compound & space group & system & theory & remark & isotropic hyperfine constant a$_{iso}$ of ¹³⁹La [MHz] & ¹³⁹La dipolar hyperfine term A$_{dip}$ (A∥ = A$_{iso}$ + 2A_dip) [MHz] \\
\hline
hexagonal La2O3 & P-3m1 & Ge on La's site next to Si on La's site, charge +1, spin 1/2, about C1 symmetry, nucleus: La with 7 O at 2.33 to 2.76 Å, 3.44 Å from the atom with the most spin, mean of 2 alike & DD-PBE0 on HSE06 geometries & this charge is never the stable one; the isotropic part lacks core polarization & 17.5 & 2.02 \\